DFT results

Ca6SO2Cl6 in P-31m by DFT-LDA (remark: doubtful: it includes the strain energy of another functional's geometry) => energy of mixing from Ca2SCl2 and Ca2OCl2 in the P-3m1 structure 35.95 meV/atom